Computed values

LDA predicts that trigonal HfSi2C3 (P3m1, no. 156) has a volume per atom of 12 A^3/atom.

PET-OMat-S (machine-learned potential) gives orthorhombic FePt5 (Cmmm, no. 65) a ΔH_f of -0.2 eV/atom.

WC gives rhombohedral Al6Si5 (R-3c, no. 167) (-2.4% biaxial strain parallel to (0001)) a volume per atom of 18 A^3/atom.

LDA gives orthorhombic Ga2Al2N3P (Cmm2, no. 35) a calculated electronic band gap of 0.2 eV.

r²SCAN gives tetragonal LaYAuZn (P4mm, no. 99) a ρλ perpendicular to the c-axis of 12.69 10⁻¹⁶ Ω m² and a c-axis resistivity scaling figure of merit (ρ_0λ) of 25.67 10⁻¹⁶ Ω m².

rev-vdW-DF2 gives hexagonal Ta2Al (P6_3/mmc, no. 194) a min. optical phonon freq. at Γ (imag. as negative) of 24.11 cm^-1.

LDA predicts that tetragonal ZrIr2Li (P4/mmm, no. 123) (remark: doubtful) has an average Fermi velocity of 5.092 10⁵ m/s.

LDA predicts that rhombohedral Ca2AsPS6 (R3, no. 146) (-0.5% biaxial strain parallel to (0001)) has a calculated electronic band gap of 2.2 eV.

HLE17 gives orthorhombic Ge2N2O (Imm2, no. 44) (+1.6% biaxial strain parallel to (001)) a calculated E_g^dir of 3.129 eV.

r²SCAN predicts that tetragonal Mg2AuSn (P4/mmm, no. 123) has an average Fermi velocity of 11.28 10⁵ m/s, an orientationally averaged unscreened plasma frequency of 9.147 eV, an in-plane Drude plasma frequency of 9.649 eV, a c-axis Drude plasma frequency of 8.049 eV, a direction-averaged ρλ of 8.684 10⁻¹⁶ Ω m² and a ρλ perpendicular to the c-axis of 7.924 10⁻¹⁶ Ω m².

PBEsol predicts that MgLa2 (P4/mmm) has a volume per atom of 31 A^3/atom.

PBEsol gives cubic NiAu7 (Fm-3m, no. 225) a density of states N(E) averaged over approximately E_F ± 0.2 eV of 0.395 states/eV per atom.

r²SCAN predicts that Ti4CN3 (P2/m) has a volume per atom of 10 A^3/atom.

optB88-vdW gives tetragonal CsCl2 (I4/mmm, no. 139) (uniaxial strain ∥ [100]: -1.5%) a volume per atom of 37 A^3/atom.

r2SCAN+rVV10 gives rhombohedral YIn3O6 (R3, no. 146) a calculated electronic band gap of 2.6 eV.

rev-vdW-DF2 gives trigonal Cd2SCl2 (P-3m1, no. 164) a ΔH_f of -1.0 eV/atom.

optPBE-vdW predicts that monoclinic OsInO4 (P2_1/c, no. 14) has a density of states N(E) averaged over approximately E_F ± 0.4 eV of 0.581 states/eV per atom, a spin polarization near the Fermi level of -7.01 % and a maximum local spin moment of 0.540 μ_B.

PET-OMat-S (machine-learned potential) predicts that tetragonal TiCuAl2 (P4mm, no. 99) has a ΔH_f of -0.2 eV/atom.

M06 predicts that orthorhombic Sc2InYN4 (Cmmm, no. 65) has a calculated E_g^dir of 2.523 eV.

PBEsol gives trigonal Cd2Zn2SeTe3 (P3m1, no. 156) (remark: without LO-TO splitting) a highest-frequency Γ mode without LO–TO splitting of 194 cm^-1.

PET-OMat-S (machine-learned potential) predicts that triclinic Cu2CdGeSe2S2 (P1, no. 1) has an aggregate shear-wave velocity V_S of 2.200 km/s and a Debye temperature from elastic constants of 261.5 K.

r²SCAN predicts that trigonal Rb3ClBr2 (P-3m1, no. 164) has a hole effective mass (harmonic mean over directions) of 1.985 m0.

OFR2 predicts that trigonal RuAl5 (P-3m1, no. 164) has a volume per atom of 15 A^3/atom.

PBEsol predicts that MgCdO2 (Pmmn) has a bulk modulus B of 150 GPa.

vdW-DF-cx predicts that trigonal BiSF (P3m1, no. 156) has a volume per atom of 20 A^3/atom.

Measurements on TiB2 (phase not stated) find a band gap of 0 eV (a metal, no gap). PBEsol gives tetragonal TiB2 (I4_1/amd, no. 141) a calculated electronic band gap of 0.0 eV.

r²SCAN gives orthorhombic Al4CO4 (Cmc2_1, no. 36) (uniaxial strain ∥ [010]: +1%) a static dielectric constant κ of 6.

MACE-MPA-0+D3(BJ) (machine-learned potential) predicts that ZrSeHCl (R3m) has a volume per atom of 19 A^3/atom.

PBEsol predicts that LaYPd4Al2 (P-6m2) has a ΔH_f of -0.9 eV/atom.

r2SCAN+SOC gives orthorhombic Nb2Ru3Al (Cmmm, no. 65) a density of states N(E) averaged over approximately E_F ± 0.2 eV of 0.561 states/eV per atom.

WC gives tetragonal MgAu2Zn (P4/mmm, no. 123) a calculated electronic band gap of 0.0 eV.

LDA gives CsRbHCl (R3m) (remark: without LO-TO splitting) a highest-frequency Γ mode without LO–TO splitting of 592 cm^-1.